Simulation summary

When zinc blende cadmium sulfide in F-43m (-3% uniaxial deformation along [001]) is calculated with PW91, the E_strain is 1.945 meV atom⁻¹ and the uniaxial stress (tension positive) is -0.717 GPa.
We ran PET-OMAD-S (machine-learned potential) on rhodium silicide (RhSi) in P21/c (ε_biax = -0.5% in the (100) plane) and found that its E_strain is 0.823 meV atom⁻¹ and its mean biaxial stress (tension positive) is -1.964 GPa.
When TaSi3C4 in P3m1 (+1.6% [11-20] uniaxial strain, lateral dimensions fixed) is calculated with PET-OMat-S (machine-learned potential), the E_strain is 3.625 meV atom⁻¹ and the uniaxial stress (tension positive) is 6.206 GPa.
When Mo3Ti3C2N4 in P-3m1 (under +3.6% shear between [11-20] and [1-100]) is calculated with PET-OMat-S (machine-learned potential), the E_strain is 6.110 meV atom⁻¹ and the shear component of the stress tensor is 5.341 GPa.
We ran PET-OMAD-S (machine-learned potential) on orthorhombic zinc silicon nitride (+3% [010] uniaxial strain, lateral dimensions fixed) and found that its E_strain is 9.737 meV atom⁻¹ and its uniaxial stress (tension positive) is 9.871 GPa.
We ran PET-OMat-S+D3(BJ) (machine-learned potential) on zirconium titanate (ZrTiO4) in Cm (ε_biax = +2% in the (001) plane) (remark: doubtful) and found that its E_strain is 7.011 meV atom⁻¹ and its mean biaxial stress (tension positive) is 4.171 GPa.
When cesium dihydrogen arsenate (CsH2AsO4) in P21/m (+0.5% uniaxial deformation along [100]) is calculated with PBE, the E_strain is 0.025 meV atom⁻¹ and the uniaxial stress (tension positive) is 0.297 GPa.
We ran PET-OMAD-S (machine-learned potential) on LiMg2Pt in Fm-3m (-1% biaxial strain in the (001) plane) and found that its E_strain is 0.798 meV atom⁻¹ and its mean biaxial stress (tension positive) is -0.785 GPa.
When PtSr4O6 in R-3c (+1% uniaxial deformation along [1-100]) is calculated with SevenNet-0 (machine-learned potential), the E_strain is 0.487 meV atom⁻¹ and the uniaxial stress (tension positive) is 1.020 GPa.
When VGaS4 in Cmcm (ε_biax = +1.6% in the (001) plane) is calculated with PBEsol, the E_strain is 3.124 meV atom⁻¹ and the mean biaxial stress (tension positive) is 1.567 GPa.
When RbW2O6 in Fm-3m (-1.5% biaxial strain in the (001) plane) is calculated with SevenNet-l3i5 (machine-learned potential), the E_strain is 10.16 meV atom⁻¹ and the mean biaxial stress (tension positive) is -8.223 GPa.
When tin carbide (SnC) in P63mc (ε_biax = +2% in the (0001) plane) is calculated with SevenNet-0 (machine-learned potential), the E_strain is 13.13 meV atom⁻¹ and the mean biaxial stress (tension positive) is 6.224 GPa.
When Fe2Co2Ni in R3m (-3% biaxial strain in the (0001) plane) is calculated with MEAM (force field), the E_strain is 25.04 meV atom⁻¹ and the mean biaxial stress (tension positive) is -12.61 GPa.
We ran PET-OMat-S (machine-learned potential) on Rh3MoZr2 in R-3m (+3% (0001) biaxial strain, out-of-plane dimension fixed) and found that its E_strain is 36.62 meV atom⁻¹ and its mean biaxial stress (tension positive) is 10.74 GPa.
We ran SevenNet-l3i5 (machine-learned potential) on Bi2RuFeO6 in R3 (+3% uniaxial strain along [0001], other dimensions held) and found that its E_strain is 3.666 meV atom⁻¹ and its uniaxial stress (tension positive) is 3.055 GPa.
When YSc3In3N7 in I4mm (+1.8% shear strain between [110] and [001]) is calculated with PBE, the E_strain is 1.625 meV atom⁻¹ and the shear component of the stress tensor is 2.281 GPa.
We ran PBE on ZnV2O6 in C2 (+2.25% biaxial strain in the (001) plane) (remark: doubtful: it includes the strain energy of another functional's geometry) and found that its E_strain is -2.544 meV atom⁻¹.
When SnCs2ICl5 in I4mm (ε_biax = -1.5% in the (100) plane) is calculated with PET-MAD-S 1.6 (machine-learned potential), the E_strain is 1.113 meV atom⁻¹ and the mean biaxial stress (tension positive) is -0.345 GPa.
We ran SevenNet-0 (machine-learned potential) on TiW2HfSi4 in Pm (ε_biax = +0.5% in the (001) plane) and found that its E_strain is 0.212 meV atom⁻¹ and its mean biaxial stress (tension positive) is 0.469 GPa.
When AlScN2 in P3m1 (+2.4% uniaxial deformation along [11-20]) is calculated with PET-OMAD-S+D3(BJ) (machine-learned potential), the E_strain is 2.705 meV atom⁻¹ and the uniaxial stress (tension positive) is 2.804 GPa.
We ran rigid-ion Morse (force field) on Zr2GeSiO8 in I-4 (+0.8% uniaxial strain along [100]) and found that its E_strain is 0.768 meV atom⁻¹ and its uniaxial stress (tension positive) is 3.006 GPa.
When Mo3Zr3Si2 in R32 (ε_biax = -2% in the (0001) plane) is calculated with PET-OMAD-S (machine-learned potential), the E_strain is 12.53 meV atom⁻¹ and the mean biaxial stress (tension positive) is -6.223 GPa.
When tetragonal barium titanate (ε_biax = +0.75% in the (100) plane) is calculated with rigid-ion Morse (force field) (remark: doubtful), the E_strain is 0.912 meV atom⁻¹ and the mean biaxial stress (tension positive) is 1.507 GPa.
When Ga2Pt3La in P6/mmm (ε_biax = +2% in the (0001) plane) is calculated with MACE-MPA-0 (machine-learned potential), the E_strain is 9.877 meV atom⁻¹ and the mean biaxial stress (tension positive) is 4.043 GPa.